DFT results

[PBE+D3(BJ)] hexagonal VMoS4 (P-6m2, #187), neutral sulfur monovacancy (next to 3 V), 24-atom cell, from the pure elements: ΔE_f = 2.03 eV
[PET-OMAD-S (machine-learned potential)] monoclinic Ga2InAl5N8 (Cm, #8): volume = 11.3 Å³ per atom
[r2SCAN meta-GGA] tetragonal Ac2O2BrCl (P4mm, #99), iodine incorporated on the chlorine sublattice, 1 in 4: length of lattice vector a = 4.289 Å, lattice parameter c = 7.646 Å, mean dopant-site bond length (CN = 18) = 3.765 Å, relative change in mean atomic volume = 3.757 %
[GGA-PBEsol] tetragonal CdTi (P4/nmm, #129): density of states within about 0.2 eV of the Fermi energy = 0.612 states/eV per atom, average band velocity magnitude at E_F = 3.565 10⁵ m/s
[DFT-LDA] BPC2, (110) thin film, about 11 Å thick ({112} on the underlying tetragonal axes), with Al for the outermost B: electron work function = 4.65 eV
[GGA-PBEsol] cubic PtZrGe (F-43m, #216): calculated E_g = 1.22 eV
[PET-OMAD-S (machine-learned potential)] rhombohedral MoSiC2 (R3m, #160), (11-20)-oriented surface, 4.7 Å film: γ_surf = 2.12 J/m²
[MEAM (force field)] rhombohedral Cu3Ni (R-3m, #166), (11-20)-oriented surface, 3.7 Å film: γ_surf = 1.51 J/m²
[RPBE] monoclinic PdNiPt6Si8 (Cm, #8) (remark: doubtful: it includes the strain energy of another functional's geometry): ΔE_f = -0.58 eV per atom
[GGA-PBE] monoclinic InAlSc4N6 (Pm, #6) (remark: doubtful): orientationally averaged effective hole mass (harmonic average) = 0.649 mₑ
[PET-OMat-S (machine-learned potential)] In5Al3P2Sb6 (Pm): volume = 31.2 Å³ per atom
[GGA-PBE] tetragonal SnTaBa2O6 (P4/mmm, #123), antimony incorporated on the tin sublattice, 1 in 4: length of lattice vector a = 4.214 Å, lattice parameter c = 8.613 Å, mean dopant-site bond length (CN = 6) = 2.218 Å, relative change in mean atomic volume = 1.077 %
[r2SCAN meta-GGA] hexagonal In2AuAgO4 (P-6m2, #187) (remark: doubtful): density of states within about 0.2 eV of the Fermi energy = 0.036 states/eV per atom
[r2SCAN meta-GGA] rutile titanium dioxide, (001)-oriented surface, 5.9 Å film: electron affinity (EA) = 4.02 eV; vs expt.: TiO2 (rutile, P42/mnm): electron affinity 4 eV (single crystal, vacuum-reduced n-type, derived using Au work function 4.9 eV, Au Schottky barrier height)
[HSEsol] monoclinic TiZrLi4O6 (C2, #5): calculated E_g = 4.57 eV
[DFT-LDA] Co2NiFe (P4/mmm) (remark: doubtful: it includes the strain energy of another functional's geometry): ΔE_f = 0.04 eV per atom
[SCAN] InAgRb2Cl6 double perovskite (remark: doubtful: it includes the strain energy of another functional's geometry): ΔE_f = -1.61 eV per atom
[GGA-PBE] monoclinic ordered W0.75Mo0.25N (Cm, #8), neutral nitrogen monovacancy (next to 6 W), 24-atom cell: mean radial shift ⟨Δr⟩ of the defect's first neighbours (negative if inward) = -0.027 Å, largest displacement magnitude among host-lattice atoms = 0.043 Å
[HSE06@PBE] rhombohedral ordered Mg0.5Cd0.5S (R-3m, #166): calculated E_g = 2.38 eV
[GGA-PBE] rhombohedral CdPbSeTe (R3m, #160), bromine incorporated on the tellurium sublattice, 1 in 7 (remark: doubtful): ΔE_sub = -0.82 eV
[revPBE] trigonal GaAl5N6 (P31m, #157): calculated maximum bandgap in the neighbourhood of the Fermi energy = 3.942 eV, calculated E_gap (HOMO-LUMO) = 3.942 eV
[MACE-MPA-0 (machine-learned potential)] rhombohedral SnZnMgGeO6 (R3, #146): elastic Debye temperature θ_D = 472.1 K
[r2SCAN meta-GGA] Ru2Rh (C2/m), (001) surface, 18.4 Å film: density of states within about 0.2 eV of the Fermi energy = 1.050 states/eV per atom
[r2SCAN meta-GGA] Sc3InN4 (P4/mmm), O substituting for N (next to 1 In and 5 Sc), 1 in 16: ΔE_sub = -2.70 eV
[HSE06@PBE] ferroelectric orthorhombic hafnium oxide, (100)-oriented surface, 10.5 Å film: calculated E_g = 5.95 eV; vs expt.: bulk HfO2 (phase not stated): band gap 5.68 eV (approximate value)
[r2SCAN meta-GGA] tetragonal Co2YGe2 (I4/mmm, #139): density of states within about 0.4 eV of the Fermi energy = 0.572 states/eV per atom
[PET-MAD-S 1.6 (machine-learned potential)] trigonal NbTaVC3 (P3m1, #156), neutral vanadium monovacancy, 24-atom cell, from the pure elements: ΔE_f = 4.49 eV
[DFT-LDA] tetragonal trinickel tetrasulfide (Ni3S4) (I4_1/amd, #141), neutral nickel monovacancy (4-fold site), 28-atom cell, Ni-rich (remark: doubtful: it includes the strain energy of another functional's geometry): ΔE_f = 1.66 eV
[GGA-PBEsol] In2GaAlO6 (R3), neutral In vacancy (site 1 of 2), 40-atom cell, from the pure elements: ΔE_f = 7.99 eV
[GGA-PBEsol] tetragonal Ta2Be (I4/mcm, #140), neutral antisite beryllium on the tantalum sublattice, 24-atom cell, Ta-rich: ΔE_f = 2.15 eV
[WC] cubic TiSnSr2O6 (Fm-3m, #225) (remark: doubtful): electron effective mass = 0.78 mₑ
[DFT-LDA] monoclinic TaYCl8 (P2, #3) (remark: doubtful: it includes the strain energy of another functional's geometry): ΔE_f = -1.85 eV per atom